Y2Si2O7 [P21/m], +2.25% shear strain between [001] and [010] | HSE06 | calculated Eg: 7.07 eV
ZrCu2Sn [P63/mmc], -2.4% biaxial strain in the (0001) plane | r²SCAN | volume: 16.4 A^3/atom
NaTbSe2 [R-3m, #166] | PBEsol | magnetic moment per atom: 1.50 μB/atom
Ti3Co2PtSi3 [Cm, #8] | r²SCAN | calculated Eg: 0.00 eV
C6N4 [P2_1/c, #14] | HSE06+BSE | binding energy of the lowest Q = 0 exciton: 0.735 eV | lowest optically allowed excitonic transition energy: 2.295 eV
C6Cl8O4 [P-1] | rVV10 | softest optical mode frequency at q = 0 (negative if unstable): 41.36 cm⁻¹
Fe3PtNi4 [C2/m, #12] | LDA | magnetic moment per atom: 1.33 μB/atom
MnFe4Co4Ni [P4mm, #99] | PBEsol | volume: 10.5 A^3/atom
Hf2ZrGe2 [P4/mbm, #127] | SG4 | volume: 18.5 A^3/atom
Ge3Si4C3 [R3m, #160], at 6 GPa | TM | DOS within ~0.2 eV of EF: 0.162 states/eV per atom
Ba2Bi2O5 [P2_1/c, #14] | r2SCANh | calculated Eg: 2.91 eV
Pt3ZrTeSe7 [P3m1, #156], +3% uniaxial strain along [11-20] | r2SCAN+D3(BJ) | DOS within ~0.4 eV of EF: 0.263 states/eV per atom | strain-induced change in total energy: 7.362 meV atom⁻¹ | uniaxial stress (tension positive): 3.427 GPa